When the recoil ejection of SiCl from the surface of Si0.5Ge0.5(100)-(2×1) fully H-terminated on the dimers, with 4.9 Cl per nm² on former H sites (7.965 eV of recoil energy imparted along the outward normal to the entire SiCl moiety, attached via 3 Si–Ge bonds with its Si lying 2.03 Å beneath the topmost atom, 1.22 nm² simulation cell, 0 K, single run) is calculated with r2SCAN molecular dynamics, the Δz(SiCl, t = 12.22 fs) is 0.59 Å, the Δz(SiCl, t = 23.82 fs) is 1.08 Å, the Δz(SiCl, t = 36.7 fs) is 1.53 Å, the Δz(SiCl, t = 54.3 fs) is 2.04 Å, the Δz(SiCl, t = 74.1 fs) is 2.55 Å and the Δz(SiCl, t = 96.1 fs) is 3.04 Å.